Calculated properties

## cyclic surface species [C(C(CH<sub>2</sub>)(CH<sub>3</sub>))CHCHC(CH<sub>3</sub>)CHCH] on Ru(10-11)
detailed balance with unit sticking on optB88-vdW//rev-vdW-DF2 results
remark: the same calculation in rev-vdW-DF2 missed its lab check on binding energies
base-10 logarithm of the desorption rate constant in s⁻¹ at 200 °C: -21.7
base-10 logarithm of the desorption rate constant in s⁻¹ at 300 °C: -14.4
base-10 logarithm of the desorption rate constant in s⁻¹ at 400 °C: -9.3

## iPr-dad adsorbed on Si-terminated NiSi2(111), iPr-dad: 1,4-diisopropyl-1,4-diazabutadiene
detailed balance with unit sticking on rev-vdW-DF2 results
remark: this method missed its lab check on binding energies
base-10 logarithm of the desorption rate constant in s⁻¹ at 200 °C: -8.4
base-10 logarithm of the desorption rate constant in s⁻¹ at 300 °C: -3.6
base-10 logarithm of the desorption rate constant in s⁻¹ at 400 °C: -0.2

## Al(CH3)2I adsorbed on Mo(111)
detailed balance with unit sticking on r2SCAN+rVV10//rev-vdW-DF2 results
remark: the same calculation in rev-vdW-DF2 missed its lab check on binding energies; some starts fell apart, so it may be short-lived
base-10 logarithm of the desorption rate constant in s⁻¹ at 200 °C: -23.6
base-10 logarithm of the desorption rate constant in s⁻¹ at 300 °C: -16.3
base-10 logarithm of the desorption rate constant in s⁻¹ at 400 °C: -11.1

## CH3CCH adsorbed on Si-terminated tetragonal MoSi2(112)
detailed balance with unit sticking on rev-vdW-DF2 results
remark: this method missed its lab check on binding energies
base-10 logarithm of the desorption rate constant in s⁻¹ at 200 °C: -4.2
base-10 logarithm of the desorption rate constant in s⁻¹ at 300 °C: -0.3
base-10 logarithm of the desorption rate constant in s⁻¹ at 400 °C: 2.4

## SiBr<sub>2</sub>Cl<sub>2</sub> adsorbate on a Si/Ti-terminated (131) slab of C54-type TiSi<sub>2</sub> (bulk axes a < b < c)
detailed balance with unit sticking on rev-vdW-DF2 results
remark: this method missed its lab check on binding energies; some starts fell apart, so it may be short-lived
base-10 logarithm of the desorption rate constant in s⁻¹ at 200 °C: 8.0
base-10 logarithm of the desorption rate constant in s⁻¹ at 300 °C: 9.4
base-10 logarithm of the desorption rate constant in s⁻¹ at 400 °C: 10.4

## atomic I adsorbed on Al/Ir-terminated IrAl(110)
detailed balance with unit sticking on rev-vdW-DF2 results
remark: this method missed its lab check on binding energies
base-10 logarithm of the desorption rate constant in s⁻¹ at 200 °C: -16.8
base-10 logarithm of the desorption rate constant in s⁻¹ at 300 °C: -11.4
base-10 logarithm of the desorption rate constant in s⁻¹ at 400 °C: -7.6

## CH3CH2OH adsorbed on Rh(111)
detailed balance with unit sticking on optB88-vdW//rev-vdW-DF2 results
remark: the same calculation in rev-vdW-DF2 missed its lab check on binding energies
base-10 logarithm of the desorption rate constant in s⁻¹ at 200 °C: 8.3
base-10 logarithm of the desorption rate constant in s⁻¹ at 300 °C: 9.6
base-10 logarithm of the desorption rate constant in s⁻¹ at 400 °C: 10.5

## Ni(CO)<sub>4</sub>/NiSi(111) with mixed Ni/Si termination
detailed balance with unit sticking on r2SCAN+rVV10//rev-vdW-DF2 results
remark: the same calculation in rev-vdW-DF2 missed its lab check on binding energies; some starts fell apart, so it may be short-lived
base-10 logarithm of the desorption rate constant in s⁻¹ at 200 °C: 3.2
base-10 logarithm of the desorption rate constant in s⁻¹ at 300 °C: 5.8
base-10 logarithm of the desorption rate constant in s⁻¹ at 400 °C: 7.6

## CoH(PF3)4 adsorbed on Al/Co-terminated CoAl(110)
detailed balance with unit sticking on rev-vdW-DF2 results
remark: this method missed its lab check on binding energies
base-10 logarithm of the desorption rate constant in s⁻¹ at 200 °C: 12.5
base-10 logarithm of the desorption rate constant in s⁻¹ at 300 °C: 13.3
base-10 logarithm of the desorption rate constant in s⁻¹ at 400 °C: 13.9

## adsorbed atomic I on Si-terminated IrSi(011) (cell with b < a < c)
detailed balance with unit sticking on optB88-vdW//rev-vdW-DF2 results
remark: the same calculation in rev-vdW-DF2 missed its lab check on binding energies
base-10 logarithm of the desorption rate constant in s⁻¹ at 200 °C: -12.9
base-10 logarithm of the desorption rate constant in s⁻¹ at 300 °C: -8.2
base-10 logarithm of the desorption rate constant in s⁻¹ at 400 °C: -4.9

## MoI<sub>4</sub> adsorbate on Mo<sub>3</sub>Si(110), Si-terminated
detailed balance with unit sticking on RPBE//rev-vdW-DF2 results
remark: the same calculation in rev-vdW-DF2 missed its lab check on binding energies
base-10 logarithm of the desorption rate constant in s⁻¹ at 200 °C: -2.1
base-10 logarithm of the desorption rate constant in s⁻¹ at 300 °C: 1.5
base-10 logarithm of the desorption rate constant in s⁻¹ at 400 °C: 4.0

## NH<sub>3</sub>/RhAl(110) with mixed Al/Rh termination
detailed balance with unit sticking on rev-vdW-DF2 results
remark: this method missed its lab check on binding energies
base-10 logarithm of the desorption rate constant in s⁻¹ at 200 °C: 7.0
base-10 logarithm of the desorption rate constant in s⁻¹ at 300 °C: 8.4
base-10 logarithm of the desorption rate constant in s⁻¹ at 400 °C: 9.3

## SiH4 adsorbed on W(110)
detailed balance with unit sticking on optB88-vdW//rev-vdW-DF2 results
remark: the same calculation in rev-vdW-DF2 missed its lab check on binding energies
base-10 logarithm of the desorption rate constant in s⁻¹ at 200 °C: -10.0
base-10 logarithm of the desorption rate constant in s⁻¹ at 300 °C: -5.5
base-10 logarithm of the desorption rate constant in s⁻¹ at 400 °C: -2.3

## AlF on Al-terminated gamma-TiAl(110)
detailed balance with unit sticking on rev-vdW-DF2 results
remark: this method missed its lab check on binding energies
base-10 logarithm of the desorption rate constant in s⁻¹ at 200 °C: -6.1
base-10 logarithm of the desorption rate constant in s⁻¹ at 300 °C: -2.4
base-10 logarithm of the desorption rate constant in s⁻¹ at 400 °C: 0.2

## iPr-dad adsorbed on Si-terminated CoSi2(111), iPr-dad: 1,4-diisopropyl-1,4-diazabutadiene
detailed balance with unit sticking on rev-vdW-DF2 results
remark: this method missed its lab check on binding energies
base-10 logarithm of the desorption rate constant in s⁻¹ at 200 °C: -5.6
base-10 logarithm of the desorption rate constant in s⁻¹ at 300 °C: -1.1
base-10 logarithm of the desorption rate constant in s⁻¹ at 400 °C: 2.1

## AlH(CH<sub>3</sub>)Br adsorbate on Al<sub>3</sub>Ti(110), Al-terminated
detailed balance with unit sticking on optB88-vdW//rev-vdW-DF2 results
remark: the same calculation in rev-vdW-DF2 missed its lab check on binding energies
base-10 logarithm of the desorption rate constant in s⁻¹ at 200 °C: -1.1
base-10 logarithm of the desorption rate constant in s⁻¹ at 300 °C: 2.1
base-10 logarithm of the desorption rate constant in s⁻¹ at 400 °C: 4.3

## AlH(CH<sub>3</sub>)Cl adsorbate on Al<sub>3</sub>Ta(110), Al-terminated
detailed balance with unit sticking on RPBE//rev-vdW-DF2 results
remark: the same calculation in rev-vdW-DF2 missed its lab check on binding energies
base-10 logarithm of the desorption rate constant in s⁻¹ at 200 °C: 4.2
base-10 logarithm of the desorption rate constant in s⁻¹ at 300 °C: 6.5
base-10 logarithm of the desorption rate constant in s⁻¹ at 400 °C: 8.1

## SiF2 adsorbed on Ir(111)
detailed balance with unit sticking on RPBE//rev-vdW-DF2 results
remark: the same calculation in rev-vdW-DF2 missed its lab check on binding energies
base-10 logarithm of the desorption rate constant in s⁻¹ at 200 °C: -10.1
base-10 logarithm of the desorption rate constant in s⁻¹ at 300 °C: -5.5
base-10 logarithm of the desorption rate constant in s⁻¹ at 400 °C: -2.2

## WOCl adspecies on the Si termination of tetragonal WSi<sub>2</sub>(112)
detailed balance with unit sticking on RPBE//rev-vdW-DF2 results
remark: the same calculation in rev-vdW-DF2 missed its lab check on binding energies
base-10 logarithm of the desorption rate constant in s⁻¹ at 200 °C: -33.4
base-10 logarithm of the desorption rate constant in s⁻¹ at 300 °C: -24.4
base-10 logarithm of the desorption rate constant in s⁻¹ at 400 °C: -18.0

## Al(C<sub>2</sub>H<sub>5</sub>)<sub>3</sub> adsorbate on RuAl(100), Al-terminated
detailed balance with unit sticking on rev-vdW-DF2 results
remark: this method missed its lab check on binding energies
base-10 logarithm of the desorption rate constant in s⁻¹ at 200 °C: 2.0
base-10 logarithm of the desorption rate constant in s⁻¹ at 300 °C: 5.0
base-10 logarithm of the desorption rate constant in s⁻¹ at 400 °C: 7.1

## SiO/CoSi(100) with mixed Co/Si termination
detailed balance with unit sticking on optB88-vdW//rev-vdW-DF2 results
remark: the same calculation in rev-vdW-DF2 missed its lab check on binding energies
base-10 logarithm of the desorption rate constant in s⁻¹ at 200 °C: -8.4
base-10 logarithm of the desorption rate constant in s⁻¹ at 300 °C: -4.1
base-10 logarithm of the desorption rate constant in s⁻¹ at 400 °C: -1.1

## Ru/Si-terminated CsCl-structured RuSi(110) with adsorbed cyclo[CH(CH<sub>2</sub>CH<sub>3</sub>)CH<sub>2</sub>CH<sub>2</sub>CH<sub>2</sub>CH<sub>2</sub>]
detailed balance with unit sticking on rev-vdW-DF2 results
remark: this method missed its lab check on binding energies
base-10 logarithm of the desorption rate constant in s⁻¹ at 200 °C: 9.3
base-10 logarithm of the desorption rate constant in s⁻¹ at 300 °C: 10.7
base-10 logarithm of the desorption rate constant in s⁻¹ at 400 °C: 11.7